DFT results

r2SCAN+rVV10 on rev-vdW-DF2 geometries predicts that an ordered monolayer of the carboxylic acid C5H10O2 (R-COOH → RCOO* + H*, R = butyl, H* on a surface anion) on bare monoclinic ZrO2(-111) (remark: not checked against measurements; a small difference, which magnifies errors) has a ΔE per added molecule (2.25 → 4.51 molecules/nm², ΔE < 0 favorable) of -1.6 eV. HSE predicts that Cl at an interstitial site in low-density amorphous InGaZnO4, ρ = 5.53 g cm⁻³ (at a site where it rests at charge -1 as a chloride ion, with Cl bonded to Zn at 2.30 Å, Zn at 2.51 Å, In at 2.77 Å, Fermi level at the conduction band minimum, against ½Cl2) (remark: a learned potential made the glass; not checked against measurements; one site in one model) has an energy of formation for charge state -1 of -0.46 eV. RPBE//rev-vdW-DF2 gives Mo(110): cyclo[CCCCHCH(O)CH]* → cyclo[CCCCCH(O)CH]* + H* (remark: not checked against measurements) an energy change of the surface reaction, each species adsorbed on its own of -0.11 eV. rev-vdW-DF2 gives solid Cu2(C12H30N5Si2)2 (C12H30N5Si2 has SMILES CN(C)C(=N[Si](C)(C)C)N=C([N-][Si](C)(C)C)N(C)C) (molecular crystal, space group C2/c, 2 formula units per primitive cell) a D_calc of 1.306 g/cm3 and a lattice constant along the unique axis of 15.574 angstrom. scalar-relativistic ωB97M-V gives a neutral K atom interacting with a neutral Ge atom in vacuum (lowest electronic state found, relative to the separate atoms) (remark: not checked against measurements) an interaction energy at a separation of 0.2 Å of 11239.0 eV, an interaction energy at a separation of 0.25 Å of 6865.7 eV, an interaction energy at a separation of 0.3 Å of 4438.0 eV, an interaction energy at a separation of 0.35 Å of 3028.7 eV, an interaction energy at a separation of 0.4 Å of 2167.1 eV and an interaction energy at a separation of 0.45 Å of 1593.3 eV. HSE06 (partly with r2SCAN force constants) + T-matrix gives arsenic incorporated on the nitrogen sublattice (As_N) in β-Si3N4 (6h N site, neutral, As relaxed off the site) (remark: not checked against measurements; this method makes the pure crystal's conductivity far too high) a ν_res for phonon scattering of 3.3 THz. HSE06 on r2SCAN geometries gives an H atom (neighbours Zn at 1.76 Å (which has 3 O), In at 1.97 Å (5 O); nearest O at 2.72 and 2.75 Å) at an O vacancy holding one H (charge +1; as H on metal; the missing O was bonded to 1 In and 3 Zn; nearest metals Zn at 1.7 Å, In at 2.2 Å, Zn at 2.4 Å, Zn at 2.5 Å and In at 3.3 Å) in amorphous In-Zn-O with In:Zn = 1:1 (remark: such values missed their lab check, which had only other elements; a learned potential made the glass) a ²H NMR quadrupolar coupling parameter C_Q of 0.056 MHz and a quadrupolar asymmetry parameter ηQ of 0.17. ωB97X-D3(BJ) predicts that gaseous TiCpF3⁺ (doublet, cation of: (cyclopentadienyl)trifluorotitanium) has a ZPVE of 2.441 eV.